{"compound": "rhombohedral KPrTe2", "space_group": "R-3m", "method": "r2SCAN+rVV10", "bulk modulus [GPa]": 30}
{"compound": "tetragonal FeGa4Rh5", "space_group": "P4/mmm", "system": "neutral Rh-site vacancy (V(Rh)), rhodium-rich environment", "method": "r2SCAN+rVV10", "formation energy [eV]": 1.23}
{"compound": "L12 TiZn3 (110) surface", "space_group": "Pm-3m", "method": "r2SCAN meta-GGA", "work function [eV]": 4.10}
{"compound": "triclinic O11Sn4Sr4", "space_group": "P1", "method": "r2SCAN meta-GGA", "formation energy [eV/atom]": -2.37}
{"compound": "HoNbO4", "space_group": "C2/c", "method": "r2SCAN+rVV10", "density [g/cm³]": 7.43, "energy above competing phases [meV/atom]": -122}
{"compound": "orthorhombic O7Sc2Sn2 (021) surface", "space_group": "Pmmn", "method": "r2SCAN+rVV10", "surface energy [J/m2]": 1.04}
{"compound": "Sc3SiS2", "space_group": "Immm", "system": "(010) surface", "method": "r2SCAN meta-GGA", "work function [eV]": 3.30}
{"compound": "W3O8", "space_group": "Cmmm", "method": "r2SCAN meta-GGA", "volume [Å³/atom]": 11.4}
{"compound": "cubic lanthanum oxide", "method": "r2SCAN+rVV10", "shear modulus [GPa]": 42, "Young's modulus [GPa]": 113}
{"compound": "tetragonal Fe2Ga3Mn (110) surface", "space_group": "P4/mmm", "method": "r2SCAN meta-GGA", "surface energy [J/m2]": 1.38}
{"compound": "monoclinic MnSi16Ti15", "space_group": "Cm", "method": "DFT-LDA", "volume [Å³/atom]": 14.0}
{"compound": "monoclinic titanium triselenide (TiSe3)", "space_group": "P2_1/m", "system": "(102) facet", "method": "r2SCAN+rVV10", "surface energy [J/m2]": 0.31}
{"compound": "orthorhombic IrMoTi3 (010) surface", "space_group": "Cmcm", "method": "r2SCAN meta-GGA", "work function [eV]": 3.60}
{"compound": "AgIn2AsTe2", "space_group": "I-4m2", "method": "HSE06 hybrid DFT", "calculated band gap [eV]": 0.52}
{"compound": "monoclinic Li3O6SbZn2", "space_group": "C2/m", "method": "r2SCAN meta-GGA", "volume [Å³/atom]": 9.6}
{"compound": "tetragonal ISbZn2", "space_group": "I-42d", "method": "r2SCAN+rVV10", "calculated band gap [eV]": 1.64}
{"compound": "HgBiSb", "space_group": "P3m1", "method": "r2SCAN+rVV10", "calculated band gap [eV]": 0.00}
{"compound": "monoclinic CuTeTl (001) surface", "space_group": "P2_1/m", "method": "r2SCAN+rVV10", "surface energy [J/m2]": 0.24}
{"compound": "Fe3Ga4", "space_group": "C2/m", "method": "r2SCAN meta-GGA", "bulk modulus [GPa]": 125}
{"compound": "Sc5AsTe5", "space_group": "C2/m", "method": "r2SCAN+rVV10", "formation energy [eV/atom]": -1.45}
{"compound": "orthorhombic P2Rb2Ti", "space_group": "Ibam", "method": "r2SCAN meta-GGA", "density-of-states mass of the electrons [mₑ]": 2.31, "density-of-states mass of the holes [mₑ]": 0.99, "electrons' least distance to the next band, among the states near their edge [eV]": 0.03, "electron mass in the lightest direction [mₑ]": 1.55, "electron mass in the heaviest direction [mₑ]": 3.88, "distance from the electrons' edge to the other spin's [eV]": 0.00}
{"compound": "rhombohedral Bi2Se4Sn", "space_group": "R-3m", "method": "r2SCAN+rVV10", "net magnetic moment [μB/atom]": 0.00}
{"compound": "tetragonal NNb2Zr", "space_group": "P4/nmm", "system": "neutral N-site vacancy (V(N))", "method": "r2SCAN meta-GGA", "change of the net moment by a vacancy [μB]": 0.00}
{"compound": "Sc7As2Te2", "space_group": "Imm2", "system": "(010) surface", "method": "RPBE", "adsorption energy of H by RPBE [eV]": -1.08, "adsorption energy of OH by RPBE [eV]": -2.54, "adsorption energy of H less that of OH by RPBE [eV]": 1.46}